Calculated properties

## ordered Al0.25Ga0.75N (space group Cm), Cm-ordered, unlike-pair fraction 46%
GFN1-xTB (tight binding) results
energy difference ΔE with respect to the Cm arrangement having 42% dissimilar-atom pairs: -0.970 meV/atom

## hexagonal GaS
LDA results
min. optical phonon freq. at Γ (imag. as negative): 20.64 cm⁻¹